Simulation summary

| compound | symmetry | method | result |
|---|---|---|---|
| Y2TeSe | No. 166 | r2SCAN+rVV10 | surface energy γ of the lowest-energy face in its most stable termination 0.65 J/m2 |
| Ca7BaN4 | No. 11 | r2SCAN+rVV10 | surface energy γ of the lowest-energy face in its most stable termination 0.44 J/m2; electron work function for the energetically most favorable surface orientation and termination 2.27 eV |
| Al5Ru12Zr9Cs2Sb2 | No. 115 | r2SCAN | surface energy γ of the lowest-energy face in its most stable termination 0.04 J/m2; electron work function for the energetically most favorable surface orientation and termination 1.17 eV |
| Ni4Zn3Sn | C2/m | r2SCAN | surface energy γ of the lowest-energy face in its most stable termination 0.81 J/m2 |